formula  system  method  remark  result
a-InGaZnO4 at a low density of 4.75 g/cm³  O atom (neighbours Ga at 1.85 Å (which has 3 O), Ga at 1.87 Å (5 O), Zn at 1.90 Å (4 O); 2.91 Å from the defect) at interstitial H (charge -1; as H on metal; nearest metals Ga at 1.5 Å, In at 3.0 Å, Ga at 3.2 Å, Ga at 3.4 Å and Ga at 3.5 Å)  r2SCAN ΔSCF  not checked against measurements; a learned potential made the glass; usually not the lowest form at this charge; without the cell's charged background, about 0.2 eV higher per unit of positive charge  O 1s XPS binding energy shift vs. the mean over O atoms in the defect-free film -0.40 eV
α-quartz O2Si  F_{O}–B_{Si} pair, charge -1, spin 1/2, about C1 symmetry, nucleus: O with 2 Si at 1.60 to 1.65 Å, 1.65 Å from the atom with the most spin, the lower in isotropic coupling's size of 2 such  r2SCAN on HSE06 geometries  this charge is never the stable one  nuclear quadrupole coupling constant of ¹⁷O -5.37 MHz; ∫(ρ↑ − ρ↓) dV over the atom's Voronoi cell 0.038 electrons